Simulation summary

1. cubic RbH (100)/B1 MgO (100): r2SCAN+rVV10 with HSE06 band edges valence band step from the substrate to the film 0.778 eV, conduction band step from the substrate to the film -2.01 eV